formula; space group; functional; result
sodium lithium lead oxide NaLiPbO₃; C2/m, no. 12; r2SCAN+SOC; "spin splitting ΔEVB 0.00 meV; α (VB spin splitting) 0.00 eV Å; conduction-band spin splitting 0.00 meV; conduction band spin splitting parameter αc 0.00 eV Å"
C₂H₆P₂S₆; P2₁/c, no. 14; r²SCAN; r2SCAN gap without SOC 2.30 eV